Formula  System  Functional  Nearest-neighbour distance from adsorbate Rh to surface Rh [Å]  Minimum bond length from adsorbed-species carbon to surface rhodium [Å]  Minimum bond length from adsorbed-species oxygen to surface rhodium [Å]  Longest C-C bond length in the adsorbate [Å]  Maximum Rh–O bond distance in the adsorbate [Å]  Maximum C–O bond distance in the adsorbate [Å]
Rh(acac)(CO)2 adsorbed on Rh(111) precovered with 1.3 acac per nm²  1.57 nm² cell, acac: acetylacetonate  rev-vdW-DF2  2.50  1.93  2.27  1.51  2.19  1.33